Simulation summary

With DFT (r2SCAN), we obtain for Zn₈S₇Se (#156) (remark: without LO-TO splitting) a highest zone-center phonon of 340 cm⁻¹.
With LDA+U, we obtain for BaSrZn₂O₂S₂ (#156) a hole mass (harmonic mean over directions) of 0.623 m_e.
Calculations on Ba₃Fe₂PbSe₉ (#164) with DFT-PBEsol yield a volume of 26.9 Å³ per atom.
Calculations on AuSn (#11) with r2SCAN-L yield a density of states within about 0.2 eV of the Fermi level of 0.413 states/eV per atom and a mean Fermi velocity of 10.10 10⁵ m/s.